First-principles data

In-Ga-Zn oxide (amorphous, 1:2:1 metal atomic ratio), O atom (bonded to 1 In, 1 Ga and 1 Zn; 3.75 Å from the defect) at interstitial H (charge -1; as a hydroxyl; nearest metals Zn at 2.2 Å, Ga at 2.2 Å, In at 2.7 Å, Zn at 2.8 Å and Ga at 3.1 Å)
functional: DFT-r2SCAN
remark: not checked against measurements; a learned potential made the glass; metals trap two of the electrons, and in HSE06 such forms are almost never as stable as charge +1; without the cell's charged background, about 0.2 eV higher per unit of positive charge; with the core hole its sign may differ
initial-state O 1s binding energy relative to the average for oxygen in the defect-free film: 0.01 eV
initial-state ΔBE(O 1s) vs. the same atom without the defect: 0.03 eV

tetragonal strontium titanate (space group I4/mcm, No. 140), Ru substituting for Ti, charge -1, spin 1/2, about C4h symmetry, nucleus: Ru with 6 O at 1.99 to 2.03 Å, part of the defect and with the most spin
functional: PBEsol on HSE06 geometries
remark: not checked against measurements; some of the distortion may be the host's own
¹⁰¹Ru quadrupole coupling constant C<sub>Q</sub>: -124 MHz

Al(Me-amd)(CH3)2 adsorbed on Al/Cu-terminated θ-CuAl2(101), Me-amd: N,N'-dimethylacetamidinate
functional: rev-vdW-DF2
remark: this method missed its lab check
ΔE<sub>ads</sub> (negative for stable adsorption): -1.37 eV
formation energy w.r.t. Al(s) + CH<sub>4</sub>(g) + NH<sub>3</sub>(g) + H<sub>2</sub>(g): 3.22 eV

baddeleyite (zirconia), Ga–C complex (Ga<sub>Zr</sub>–C<sub>O</sub>), charge +2, spin 1/2, on the O site with 3 Zr at a mean 2.09 Å, about C1 symmetry, nucleus: Zr with 6 O at 2.02 to 2.28 Å and 1 C at 2.68 Å, 2.68 Å from the atom with the most spin
functional: DFT-HSE06
remark: the isotropic part is numerically unsure by about 3 MHz; the isotropic part lacks core polarization
⁹¹Zr isotropic hyperfine coupling constant: -0.23 MHz

clean (110)-oriented InP surface, Si atom (in Cl5Si2; bonded to 2 Cl and Si, and to P of the surface) of reacted Si2Cl6 (split into Cl5Si2 (on P) and Cl (on In)), adsorbate coverage of 0.68 per nm²
functional: r²SCAN+rVV10
remark: other products may be lower
length of the shortest silicon–chlorine bond: 2.05 Å
longest Si–Cl bond length: 2.09 Å
r(Si-Si): 2.38 Å
d(Si–P_surf): 2.20 Å
vertical position with respect to the top non-H surface atom prior to adsorption: 1.5 Å

alpha-alumina, Zn–Mg complex (Zn<sub>Al</sub>–Mg<sub>Al</sub>), most stable geometry for each charge state
functional: DD-r²SCAN
remark: the supercell may bias an open shell's anisotropy; not checked against measurements
minimum principal component of the elastic dipole tensor, charge state -1, Fermi level at the valence band maximum (positive for expansion): 8.4 eV
intermediate principal double-force moment of the defect (elastic dipole, positive = expansive), charge -1, Fermi level at the top of the valence band: 20.4 eV
elastic dipole tensor, max. principal value (q = -1, E<sub>F</sub> at VBM, > 0 for expansion): 22.1 eV

Ga-Zn-O in the amorphous phase (Ga:Zn at. ratio 1:1), Zn atom (bonded to 3 O; to 4 O without the defect; 2.49 Å from the defect) at interstitial H (charge -1; as a hydroxyl; nearest metals Zn at 2.3 Å, Zn at 2.5 Å, Zn at 2.6 Å, Zn at 2.6 Å and Ga at 2.8 Å)
functional: DFT-r2SCAN
remark: such values missed their lab check; a learned potential made the glass; metals trap two of the electrons
⁶⁷Zn NQCC (C_Q): -24.0 MHz
asymmetry parameter η of the electric field gradient tensor: 0.66

aluminum nitride, Tc substituting for Al, spin-polarized, total moment 5 μB at charge state -1 and 4 μB at charge state -2
functional: DFT-HSE06
configuration-coordinate difference ΔQ between the q = -1 and q = -2 equilibrium geometries: 2.84 amu^½ Å
largest atomic displacement between the -1 and -2 charge states: 0.26 Å

unterminated rutile GeO<sub>2</sub>(110), recoil ejection of Ge from the surface, individual trajectory of germanium recoiling perpendicularly outward from 1.48 Å below the slab's highest atom, initial kinetic energy 15.68 eV, 5 Ge–O bonds to the surface, 0 K, 1.07 nm² cell
functional: r²SCAN molecular dynamics
peak restoring force on Ge: 5.09 eV/Å
height gained by the germanium atom at the force maximum: 0.71 Å
emission angle with respect to the normal at the moment the germanium escapes the surface: 0 degrees
kinetic energy of Ge parallel to the surface at the moment of escape: 0.00 eV
lattice kinetic energy as the departing Ge atom clears the slab: 1.16 eV
maximum substrate atom displacement at the moment of Ge escape: 0.67 Å

aqueous [Cd(C<sub>2</sub>H<sub>7</sub>O<sub>7</sub>P<sub>2</sub>)(H<sub>2</sub>O)<sub>4</sub>]⁺ ion, octahedral, singlet, ligand bound by 1 alcohol OH and 1 phosphoryl O, protonated at coordinated alcohol O and phosphoryl O ×3; ligand, in any protonation state: 1-hydroxyethane-1,1-diphosphonate
functional: B3LYP-D4/C-PCM with no outer waters
Cd–phosphoryl O bond length: 2.270 Å
d(Cd–OH, ligand alcohol): 2.457 Å
shortest bond distance between cadmium and an aqua ligand: 2.303 Å
length of the longest cadmium–water bond: 2.357 Å

CH<sub>3</sub>C(CH)OH on Al/Ru-terminated RuAl(110)
functional: rev-vdW-DF2
remark: this method missed its lab check
formation energy relative to CH<sub>4</sub>(g), H<sub>2</sub>O(g) and H<sub>2</sub>(g): 2.18 eV

4H-silicon carbide, F–S complex (F<sub>i</sub>–S<sub>C</sub>), 4H polytype, charge 0, spin 1/2, on the hexagonal site of C, about Cs symmetry, nucleus: C with 4 Si at 1.88 to 1.89 Å, 3.55 Å from the atom with the most spin, mean of 2 alike
functional: DFT-HSE06
remark: probably depends on the cell's size
A<sub>iso</sub>(¹³C): 27.9 MHz
axial component b of the carbon-13 hyperfine tensor (A∥ = a + 2b): 0.15 MHz
net spin within the atom's Voronoi cell: 0.005 electrons
s contribution to the site's PAW-sphere spin magnetisation: 0.004 electrons

In-Ga-Zn oxide (amorphous, 1:3:6 metal atomic ratio), Zn atom (bonded to 4 O at 1.96 to 2.02 Å), defect-free quenched configuration #6
functional: HSE06 on r²SCAN geometries
remark: such values missed their lab check; a learned potential made the glass
⁶⁷Zn NQCC (C_Q): 23.2 MHz

HZO (space group Pc, No. 7), Ti–Sc complex (Ti<sub>Hf</sub>–Sc<sub>Hf</sub>), polar orthorhombic phase, Hf and Zr in alternate (001) planes, charge 0, spin 1/2, about C1 symmetry, nucleus: Zr with 7 O at 2.03 to 2.26 Å, 3.16 Å from the atom with the most spin
functional: r²SCAN on HSE06 geometries
remark: not checked against measurements; a lower, rearranged state exists
⁹¹Zr nuclear quadrupole coupling constant (NQCC): -35.4 MHz

SiF<sub>3</sub>-SiF<sub>3</sub> + HF reaction in water (Si–Si cleavage, cluster model of Si), 3 additional explicit H₂O, etchant at 1 mol L⁻¹, associative reaction path
functional: ωB97M-V/SMD//B3LYP-D4
remark: this method missed its lab check; rough, as its top isn't a saddle
ΔG‡ component at 25 °C from the electronic energy in vacuum: 30.3 kJ/mol
implicit solvation term in ΔG‡ (25 °C): 33.9 kJ/mol
ZPE contribution to ΔG‡ at 25 °C: -3.2 kJ/mol
thermal enthalpy contribution to ΔG‡ at 25 °C: 0.9 kJ/mol
entropic contribution (−TΔS‡) to the Gibbs free energy of activation at 25 °C: -2.3 kJ/mol

perovskite (CaTiO<sub>3</sub>)_8 cell with Zn occupying 1 and Ta occupying 2 of the Ti positions, lowest-energy config. found, stress σ = 0, s.g. P1
functional: DFT-PBEsol
remark: not checked against measurements
minimum Γ-point optical phonon wavenumber (40-atom cell, without LO/TO splitting): 68 cm^-1
Gamma-point frequency of the top optical branch (40-atom cell, nonanalytic term omitted): 821 cm^-1

c-indium oxide, Ir substituting for In, charge +2, spin 1, on the In site with 6 O at a mean 2.18 Å, about Ci symmetry, nucleus: In with 6 O at 2.12 to 2.28 Å, 3.37 Å from the atom with the most spin, mean of 2 alike
functional: r²SCAN on HSE06 geometries
remark: the isotropic part lacks core polarization
isotropic hyperfine coupling constant a<sub>iso</sub> for ¹¹⁵In: -16.0 MHz
anisotropic ¹¹⁵In hyperfine interaction constant b (A∥ = a + 2b): 0.35 MHz

In-Ga-Zn oxide (amorphous, 10:1:1 metal atomic ratio), metal with a share of the trapped electrons at an O vacancy holding one H (charge -1; with two electrons trapped on metals)
functional: HSE06 on r²SCAN geometries
remark: such values missed their lab check, which had only other elements; a learned potential made the glass; most sites may ionize in a larger cell; some sites aren't minima in HSE06; some sites include a lasting rearrangement of the glass; most sites are probably less stable than at charge +1
mean absolute ¹¹⁵In NQCC (C_Q) for 33 sites occupied by In: 249 MHz
min. absolute ¹¹⁵In QCC (C_Q, 33 In sites): 102 MHz
maximum magnitude of the ¹¹⁵In quadrupolar coupling constant C_Q over 33 In sites: 503 MHz
1σ dispersion in the magnitude of C_Q (e²qQ/h) for ¹¹⁵In over 33 indium sites: 91 MHz
absolute value of C_Q(¹¹⁵In), averaged over the 6 sites with 3-fold oxygen coordination: 240 MHz
¹¹⁵In quadrupole coupling constant magnitude C_Q averaged over the 4 sites where the ¹¹⁵In bonds to 3 O and 1 H: 198 MHz

hexagonal lanthanum oxide, Co substituting for La, defect charge -1, electron spin 3/2, point symmetry close to C_3v
functional: r²SCAN on HSE06 geometries
total spin population on the Co atoms: 2.64 electrons
total spin population on the La atoms: 0.03 electrons
total spin population on the O atoms: 0.34 electrons

In-Ga-Zn oxide (amorphous, 2:3:1 metal atomic ratio), O atom (bonded to 3 In and 1 Ga; to 2 In and 1 Ga without the defect; 3.54 Å from the defect) at an O vacancy (charge +2; the missing O was bonded to 2 In, 1 Ga and 1 Zn; nearest metals In at 2.3 Å, In at 2.6 Å, Zn at 2.7 Å, Ga at 2.7 Å and In at 3.4 Å)
functional: LAK on r²SCAN geometries
remark: such values missed their lab check; a learned potential made the glass
¹⁷O NMR quadrupolar coupling parameter C_Q: 2.87 MHz

gallium arsenide, vacancy–Sn complex (V<sub>Ga</sub>–Sn<sub>Ga</sub>), most stable geometry for each charge state
functional: DFT-HSE06
remark: it may have changed its form
ΔE<sub>f</sub> at -2% biaxial strain in the (001) plane, lowest-energy defect orientation, q = -1, E<sub>F</sub> = E<sub>VBM</sub>: -244 meV

rock salt Al0.75Sc0.25N with Ca on 2.08% of the cation sites and O on 2.08% of the anion sites, stress-free, one quasi-random Al35Sc12CaN47O cell
functional: DFT-PBEsol
remark: the same calculation in HSE06 missed its lab check
computed E<sub>gap</sub> (counting any defect levels): 1.65 eV

pristine molybdenum (110) substrate, reacted TiI4 (split into I3Ti (on Mo) and I (on Mo)), adsorbate coverage of 0.89 per nm²
functional: r²SCAN on r²SCAN+rVV10 geometries
remark: other products may be lower
work function with the adsorbate present: 3.66 eV

breaking of the germanium–silicon bond of GeH<sub>3</sub>-SiH<sub>3</sub>, a cluster mimicking SiGe, by the F⁻ anion with the NH<sub>4</sub>⁺ cation in water, 3 extra explicit H2O, [preassociated etchant] = 1 M, direct route, no adduct
functional: ωB97M-V/SMD//B3LYP-D4
remark: this method missed its lab check; rough, as its top isn't a saddle; ωB97M-V's barriers for Ge and SiGe are far above those from measured etch rates
ΔG‡ component at 25 °C from the electronic energy in vacuum: 145.7 kJ/mol
implicit solvation term in ΔG‡ (25 °C): -27.1 kJ/mol
ZPE contribution to ΔG‡ at 25 °C: -0.1 kJ/mol
thermal enthalpy contribution to ΔG‡ at 25 °C: 2.9 kJ/mol
entropic contribution (−TΔS‡) to the Gibbs free energy of activation at 25 °C: 41.9 kJ/mol

Ta self-diffusion along the Σ7 (321)[-111] symmetric tilt grain boundary in bcc Ta
functional: DFT-r2SCAN
remark: this method missed its lab check
tantalum vacancy migration barrier in the [-111] direction: 0.93 eV
tantalum vacancy migration barrier in the [1-45] direction: 1.23 eV

reaction Ru(C6H6)(chd)* → Ru(cyclo[CH2CHCHCHCHCH])(C6H6)* + H* on Ru(10-15) precovered with 1.2 chd per nm², 1.69 nm² cell, chd: 1,3-cyclohexadiene
functional: optB88-vdW//rev-vdW-DF2
remark: the same calculation in rev-vdW-DF2 missed its lab check on clean surfaces' barriers; DFT didn't follow the whole path
transition-state energy relative to the gas-phase reactant: -2.71 eV

Hf(C<sub>2</sub>H<sub>2</sub>O<sub>3</sub>)(OH)<sub>4</sub>²⁻ (aq), distorted octahedral, singlet, ligand bound by 1 alcohol O and 1 carboxyl O; ligand, in any protonation state: glycolate
functional: B3LYP-D4/C-PCM with no outer waters
O-H bond distance (most positive H): 0.967 Å
zero-point energy (ZPE): 240.1 kJ/mol
coordination number of hafnium: 6

Ga-Zn-O in the amorphous phase (Ga:Zn at. ratio 1:5), Zn atom (bonded to 4 O at 1.91 to 2.40 Å), defect-free quenched configuration #5
functional: DFT-r2SCAN
remark: such values missed their lab check; a learned potential made the glass
⁶⁷Zn NQCC (C_Q): 44.0 MHz
asymmetry parameter η of the electric field gradient tensor: 0.23

the intermediate in the aqueous cleavage of the Si-O bond of Si(CH3)2(OH)-OSiH3 (a cluster model of a low-k organosilicate) by water (helped by NH3), 3 further explicit waters, etchant at 1 mol/L, associative path; at this point: adduct
functional: ωB97M-V/SMD//B3LYP-D4
Wiberg bond order (WBO) of the silicon–oxygen bond to the leaving group: 0.40
IAO partial charge of the central Si: 1.65 e
IAO partial charge of the leaving oxygen atom: -1.02 e

β-Si<sub>3</sub>N<sub>4</sub>(0001) (F: 6.0 nm⁻², NH: 6.0 nm⁻²), etch step (*N)2(*NH)SiF + CF4(g) → (*N)2SiF2 + *NH(CF3) (CF4 breaking the Si-N back bond (to *NH)), 1.50 nm² slab model
functional: r²SCAN+rVV10
remark: one edge is a state of the slab's back
position of the slab's highest filled level prior to reaction, with the vacuum level set to zero: -6.26 eV
lowest unoccupied level of the slab relative to the vacuum level before reaction: -1.67 eV

wurtzite ZnO (space group P63mc), Ga on Zn's site next to N on O's site, charge +1, spin 1/2, about Cs symmetry, nucleus: N with 1 Ga at 1.89 Å and 3 Zn at 1.99 to 2.15 Å, part of the defect and with the most spin
functional: PBEsol on HSE06 geometries
¹⁴N Fermi contact hyperfine constant: 12.7 MHz
axial part b of the ¹⁴N hyperfine interaction (A∥ = a<sub>iso</sub> + 2b): 19.8 MHz
C<sub>Q</sub>(¹⁴N): 2.97 MHz
net spin within the atom's Voronoi cell: 0.436 electrons

CaF2 (space group Fm-3m), P on F's site
functional: DFT-r2SCAN
off-center displacement of P (charge state +1): 2.46 Å